Crystal  Space group  Case  expt.  Method  Remark  Result
monoclinic ruthenium tetroxide (RuO₄)  C2/c  6 GPa  -  r2SCAN+D3(BJ)  -  directionally averaged hole effective mass (harmonic mean) 1.544 mₑ
monoclinic SnZrMg₄O₈  P2/m  under biaxial strain of +4.5% in the (001) plane, other dimensions fixed  -  rev-vdW-DF2  -  directionally averaged hole effective mass (harmonic mean) 2.301 mₑ
orthorhombic ordered SrHf₀.₅Ti₀.₅O₃  Amm2  biaxial ε_∥ = +1.5%, (001) plane  -  BLYP+U  doubtful  directionally averaged hole effective mass (harmonic mean) 1.581 mₑ
rhombohedral ordered Mg₀.₂Zn₀.₈S₀.₈Se₀.₂  R3m  -  -  PBEsol+D3  -  directionally averaged hole effective mass (harmonic mean) 0.424 mₑ
CsPbI3  I4/mcm  +1.2% uniaxial strain along [100]  -  AM05  -  directionally averaged hole effective mass (harmonic mean) 0.224 mₑ; E(ε) − E(0) 0.213 meV per atom; uniaxial stress (tension positive) 0.116 GPa
14H-SiC  P3m1  +1.5% biaxial strain in the (10-10) plane  unstrained SiC (alpha, wurtzite, P63mc): hole mass 1 m_e (300 K)  GGA-PBEsol  -  directionally averaged hole effective mass (harmonic mean) 0.707 mₑ; E(ε) − E(0) 7.063 meV per atom; half-trace of the in-plane stress tensor (compression negative) 7.810 GPa
Ge4SSe2Te  Pm  -  -  PW91  -  directionally averaged hole effective mass (harmonic mean) 0.520 mₑ
monoclinic BiSbSe₃  Cc  -  -  GGA-PBEsol  doubtful: the gap is so narrow that the bands may be inverted  directionally averaged hole effective mass (harmonic mean) 0.510 mₑ
SiGeP2O  P21  +1.5% biaxial strain in the (010) plane  -  LAK  -  directionally averaged hole effective mass (harmonic mean) 0.913 mₑ
trigonal ordered In₀.₂₅Ga₀.₇₅Se₀.₇₅S₀.₂₅  P3m1  1.5 GPa  -  PBEsol+D3(BJ)  -  directionally averaged hole effective mass (harmonic mean) 0.179 mₑ
orthorhombic ordered Cd₀.₂Hg₀.₈S₀.₂Se₀.₈  Imm2  -  -  mBJ  -  directionally averaged hole effective mass (harmonic mean) 0.144 mₑ
Sr4PtO6  R-3c  -  -  GGA-PBEsol  doubtful  directionally averaged hole effective mass (harmonic mean) 1.459 mₑ
monoclinic PbGe₃Se₄  Pm  biaxial ε_∥ = +3%, (001) plane  -  DFT-LDA  -  directionally averaged hole effective mass (harmonic mean) 0.802 mₑ; E(ε) − E(0) 11.50 meV per atom; half-trace of the in-plane stress tensor (compression negative) 2.479 GPa
rutile tin dioxide  -  -  -  r²SCAN  -  directionally averaged hole effective mass (harmonic mean) 1.414 mₑ
SnGePCl  -  nanosheet, both in-plane lattice constants changed by +2.25%  -  rev-vdW-DF2  doubtful  directionally averaged hole effective mass (harmonic mean) 0.504 mₑ
trigonal Al₂YLaO₆  P-3m1  -  -  GGA-PBEsol  -  directionally averaged hole effective mass (harmonic mean) 1.686 mₑ
fluorite cadmium fluoride  -  4 GPa  -  PBE+D3  -  directionally averaged hole effective mass (harmonic mean) 2.696 mₑ
trigonal Sc₂LuLaO₆  P-3m1  biaxial ε_∥ = +1%, (0001) plane  -  r²SCAN  -  directionally averaged hole effective mass (harmonic mean) 2.078 mₑ; E(ε) − E(0) 1.975 meV per atom; half-trace of the in-plane stress tensor (compression negative) 2.403 GPa
rhombohedral sodium bismuth sulfide (NaBiS₂)  R-3m  biaxial ε_∥ = +0.8%, (0001) plane  -  DFT-LDA  doubtful  directionally averaged hole effective mass (harmonic mean) 0.728 mₑ
monoclinic Ga₃In₃S₂Se₄  Cm  ε_[100] = -1%, uniaxial  -  r2SCAN+D3(BJ)  -  directionally averaged hole effective mass (harmonic mean) 0.320 mₑ; E(ε) − E(0) 0.290 meV per atom; uniaxial stress (tension positive) -0.260 GPa
tetragonal ordered Na₀.₅Li₀.₅I₃O₈  P-4  biaxial ε_∥ = -0.8%, (100) plane  -  GGA-PBE  doubtful: the cells may differ in a second way, such as a distortion that only some of them made, so their differences needn't come from the stated change  directionally averaged hole effective mass (harmonic mean) 3.762 mₑ; E(ε) − E(0) -0.927 meV per atom; half-trace of the in-plane stress tensor (compression negative) -0.239 GPa
trigonal ordered Cd₀.₅Zn₀.₅Se  P3m1  -  -  GGA-PBE  -  directionally averaged hole effective mass (harmonic mean) 0.211 mₑ
HfSi2N4  P21/m  -  -  GFN1-xTB (tight binding)  doubtful  directionally averaged hole effective mass (harmonic mean) 2.131 mₑ
InGa2N3  I-4m2  -  -  r2SCAN+D3(BJ)  -  directionally averaged hole effective mass (harmonic mean) 0.278 mₑ